At the DFT (r2SCAN) level, a self-trapped hole (STH) in Mo1 N2 [P63/mmc] (remark: no self-trapped carrier was found) shows an EST of 0.00 eV.
According to hybrid DFT (HSE06), a S dopant on a N site next to a N monovacancy in wurtzite GaN has a total spin moment for q = +2 of 0 μB, a total spin moment for q = +1 of 1 μB and a total spin moment for q = 0 of 0 μB.
According to DFT (r2SCAN), the (0 0 1) S4 Sc3 surface [C2/m] (terminated by S over Sc) has a surface energy per unit area of 0.57 J/m2.
According to DD-RSH-CAM, a K dopant on a Ba site in CaAl2Si2-type BaCd2As2 has a (0/-) defect level above the top of the valence band of 0.01 eV and a (0/-) defect level below the bottom of the conduction band of 1.02 eV.